First-principles data

r2SCAN gives antiperovskite Sc3AlC a volume per atom of 18 Å³/atom.

PBEsol predicts that fluoroperovskite CsCaF3 (at 6 GPa) has a volume per atom of 17 Å³/atom.